## WGeO4 (No. 52), (001) biaxial strain, ε = +2%
hybrid DFT (HSE06) results
theoretical band gap E_g: 2.13 eV

## Hf2ReS3Se3 (Cm), +0.5% biaxial strain in the (001) plane
HSE06+D3(BJ) results
theoretical band gap E_g: 0.00 eV